Computed values

When HfVCo2B6 (C2/m) is calculated with r2SCAN+rVV10 (remark: doubtful: it includes the strain energy of another functional's geometry), the enthalpy of formation is -0.62 eV per atom.